Calculated properties

Calculations on an O atom (bonded to 2 Ga and 2 Zn; to 2 Ga and 1 Zn without the defect; 3.35 Å from the defect) at interstitial H (charge -1; as a hydroxyl; nearest metals Ga at 2.4 Å, Ga at 2.4 Å, Zn at 2.6 Å, Zn at 3.1 Å and Zn at 3.1 Å) in amorphous InGaZnO4 with HSE06 on r2SCAN geometries (remark: such values missed their lab check; a learned potential made the glass; metals trap two of the electrons, and in HSE06 such forms are almost never as stable as charge +1; includes a lasting rearrangement of the glass) yield a ¹⁷O NMR quadrupolar coupling parameter C_Q of -3.47 MHz.